ωB97M-V/SMD//B3LYP-D4 run on aqueous cleavage of the Al-N bond of [Al(OH)3-NH2]⁻ (a cluster model of AlN in an alkali) by F⁻, explicit solvation by 3 further H2O, 1 mol dm⁻³ etchant, mechanism in which the metal first coordinates the new ligand (remark: this method missed its lab check; continuum solvation is poor at so high a charge; includes the metal's uptake of water; the metal may hold too few waters) finished: electronic complexation energy (reactant complex minus separated reactants) = -97.0 kJ mol⁻¹, electronic energy of TS1 (Al–F bond formation) relative to the isolated reactants = -57.4 kJ mol⁻¹, electronic energy, with respect to the isolated reactants, of the intermediate with the bond unbroken and a new group other than H2O bound to the metal centre = -87.4 kJ mol⁻¹, electronic energy of the aluminum–nitrogen bond cleavage transition state (TS2) referenced to the infinitely separated reactants = -66.4 kJ mol⁻¹, electronic energy of the exit-channel complex relative to the separated-reactant asymptote = -97.6 kJ mol⁻¹
ωB97M-V/SMD//B3LYP-D4 run on aqueous cleavage of the Si-N bond of Si(OH)3-NHSiH3 (a cluster model of silicon nitride) by NH2OH (by its O), explicit solvation by 3 further H2O, 1 mol dm⁻³ etchant, by an associative mechanism (remark: this method missed its lab check) finished: electronic complexation energy (reactant complex minus separated reactants) = -51.0 kJ mol⁻¹, electronic energy of TS1 (Si–O bond formation) relative to the isolated reactants = 8.7 kJ mol⁻¹, ΔEel (separated reactants → INT1 adduct) = -18.9 kJ mol⁻¹, electronic energy of the hydrogen-transfer transition state (TS2) referenced to the infinitely separated reactants = -7.3 kJ mol⁻¹, Eel(INT2, adduct) − Eel(separated reactants) = -40.4 kJ mol⁻¹, electronic energy of TS3 (Si-N bond cleavage) relative to the separated reactants = -31.0 kJ mol⁻¹
ωB97M-V/SMD//B3LYP-D4 run on aqueous oxidation of the Si-Si bond of Si(SiH3)2(OH)-SiH3 (a cluster model of silicon) by H2O2 with H3O⁺, 3 additional explicit water molecules, 1 M preassociated etchant, single-step oxidation (remark: this method missed its lab check) finished: electronic complexation energy (reactant complex minus separated reactants) = -40.1 kJ mol⁻¹, electronic energy of the transition state relative to the separated reactants (2 Si-O bonds form, Si-Si breaks, O-O breaks and 3 H transfers) = 69.2 kJ/mol, electronic energy of the exit-channel complex relative to the separated-reactant asymptote = -569.6 kJ mol⁻¹
ωB97M-V/SMD//B3LYP-D4 run on Si-Si bond cleavage in SiH2(OH)-SiH3 (a cluster model of silicon) by HF2⁻ in aqueous solution, explicit solvation by 3 further H2O, 1 mol dm⁻³ etchant, by an associative mechanism (remark: this method missed its lab check) finished: electronic complexation energy (reactant complex minus separated reactants) = -34.1 kJ mol⁻¹, electronic energy of TS1 (Si–F bond formation) relative to the isolated reactants = -12.0 kJ mol⁻¹, ΔEel (separated reactants → INT1 adduct) = -27.2 kJ mol⁻¹, Eel(TS2, Si–Si breaking) − Eel(separated reactants) = 1.8 kJ mol⁻¹, ΔEel(separated reactants → IM2, bond broken and new group on the central atom) = -3.7 kJ mol⁻¹, electronic energy ΔE of the third TS (transfer of H) measured from the isolated reactants = 7.0 kJ mol⁻¹
ωB97M-V/SMD//B3LYP-D4 run on aqueous germanium–germanium bond oxidation in the Ge(GeH3)2(OH)–GeH3 cluster model of Ge with peracetic acid as the oxidant, microsolvated by 3 additional waters, 1 mol/L etchant, concerted oxidation (remark: this method missed its lab check) finished: electronic complexation energy (reactant complex minus separated reactants) = -44.9 kJ mol⁻¹, electronic energy of the exit-channel complex relative to the separated-reactant asymptote = -420.6 kJ mol⁻¹
ωB97M-V/SMD//B3LYP-D4 run on Si-Si cleavage reaction between F⁻(aq) and the Si(SiH3)2(OH)-SiH3 cluster model of silicon, explicit solvation by 3 further H2O, 1 mol dm⁻³ etchant, by an associative mechanism (remark: this method missed its lab check) finished: electronic complexation energy (reactant complex minus separated reactants) = -47.4 kJ mol⁻¹, electronic energy of TS1 (Si–F bond formation) relative to the isolated reactants = -27.4 kJ mol⁻¹, E_elec rel. to isolated reactants (INT, adduct) = -34.2 kJ mol⁻¹, electronic energy of the second transition state relative to the separated reactants (Si-Si breaks and H transfer) = 9.1 kJ/mol, electronic energy of the exit-channel complex relative to the separated-reactant asymptote = -112.8 kJ mol⁻¹
ωB97M-V/SMD//B3LYP-D4 run on aqueous cleavage of the Ge-O bond of GeH(GeH3)2-OH (a cluster model of germanium) by HF with H3O⁺, 3 extra explicit H2O, [preassociated etchant] = 1 M, associative mechanism (remark: this method missed its lab check) finished: electronic complexation energy (reactant complex minus separated reactants) = -59.0 kJ mol⁻¹, E_elec rel. to isolated reactants (INT, adduct) = -62.2 kJ mol⁻¹, electronic energy of the exit-channel complex relative to the separated-reactant asymptote = -71.3 kJ mol⁻¹
ωB97M-V/SMD//B3LYP-D4 run on H3PO4-aided reaction of Si(NHSiH3)2(NH2)-NH2 (SiN cluster model) with liquid water to break the Si-N bond, explicit solvation by 3 further H2O, 1 mol dm⁻³ etchant, by an associative mechanism (remark: this method missed its lab check) finished: electronic complexation energy (reactant complex minus separated reactants) = -70.8 kJ mol⁻¹, electronic energy of TS1 (Si–O bond formation) relative to the isolated reactants = -60.8 kJ mol⁻¹, ΔEel (separated reactants → INT1 adduct) = -113.9 kJ mol⁻¹, electronic energy change from the isolated reactants to transition state 2 (2 transfers of hydrogen) = -89.1 kJ mol⁻¹, Eel(INT2, adduct) − Eel(separated reactants) = -132.9 kJ mol⁻¹, relative electronic energy of TS3 (Si–O bond forming, separated reactants = 0) = -100.2 kJ mol⁻¹
ωB97M-V/SMD//B3LYP-D4 run on aqueous Si(OH)3-C(SiH3)3 + OH⁻ reaction (Si-C bond broken, SiC or SiCO cluster model), explicit solvation by 3 further H2O, 1 mol dm⁻³ etchant, by an associative mechanism (remark: this method missed its lab check) finished: electronic complexation energy (reactant complex minus separated reactants) = -94.2 kJ mol⁻¹, electronic energy of TS1 (Si–O bond formation) relative to the isolated reactants = -40.4 kJ mol⁻¹, E_elec rel. to isolated reactants (INT, adduct) = -65.9 kJ mol⁻¹, relative electronic energy of transition state 2 (Si-C scission and H transfer, separated reactants as zero) = -31.2 kJ mol⁻¹, electronic energy of the exit-channel complex relative to the separated-reactant asymptote = -150.4 kJ mol⁻¹
ωB97M-V/SMD//B3LYP-D4 run on Si nitride Si-N bond cleavage by NH2O⁻ (Si(NH2)2(OH)-NHSiH3 cluster, aqueous phase), explicit solvation by 3 further H2O, 1 mol dm⁻³ etchant, by an associative mechanism (remark: this method missed its lab check) finished: electronic complexation energy (reactant complex minus separated reactants) = -74.7 kJ mol⁻¹, electronic energy of TS1 (Si–O bond formation) relative to the isolated reactants = -33.0 kJ mol⁻¹, ΔEel (separated reactants → INT1 adduct) = -69.1 kJ mol⁻¹, electronic energy of the hydrogen-transfer transition state (TS2) referenced to the infinitely separated reactants = -16.5 kJ mol⁻¹, Eel(INT2, adduct) − Eel(separated reactants) = -27.3 kJ mol⁻¹, electronic energy of TS3 (Si-N bond cleavage) relative to the separated reactants = -25.2 kJ mol⁻¹
ωB97M-V/SMD//B3LYP-D4 run on H3O⁺-mediated Ta–O bond hydrolysis in TaO(OH)2–OTaO(OH)2 (Ta2O5 cluster model) in aqueous solution, explicit solvation by 4 extra waters, 1 molar etchant, hydrolytic mechanism (remark: this method missed its lab check; includes the metal's uptake of water; the metal may hold too few waters; forms with a further bridge, which can be much lower, were left out) finished: electronic complexation energy (reactant complex minus separated reactants) = -166.4 kJ mol⁻¹, transition-state electronic energy for Ta–O bond cleavage relative to separated reactants = -89.2 kJ mol⁻¹, electronic energy of the exit-channel complex relative to the separated-reactant asymptote = -114.8 kJ mol⁻¹
ωB97M-V/SMD//B3LYP-D4 run on aqueous-phase oxidation by the HO2⁻ anion of the Si–H bond in SiGe modeled as a Si(GeH3)(SiH3)(OH)–H cluster, 1 M etchant, +3 explicit H2O, multi-step oxidation (remark: this method missed its lab check) finished: electronic complexation energy (reactant complex minus separated reactants) = -69.8 kJ mol⁻¹, electronic energy of TS1 (Si–O bond formation) relative to the isolated reactants = -48.0 kJ mol⁻¹, E_elec rel. to isolated reactants (INT, adduct) = -70.4 kJ mol⁻¹, electronic energy of the second transition state relative to the separated reactants (H-O forms, Si-H breaks, O-O breaks and H transfer) = -8.7 kJ/mol, electronic energy of the exit-channel complex relative to the separated-reactant asymptote = -508.1 kJ mol⁻¹